| crystal | symmetry | method | remark | ΔHf [eV/atom] |
|---|---|---|---|---|
| Ni2AgCuIn8 | P422 | BEEF-vdW | doubtful: it includes the strain energy of another functional's geometry | -0.02 |
| Sr4Au2N | I4/mmm | SevenNet-0 (machine-learned potential) | - | -0.70 |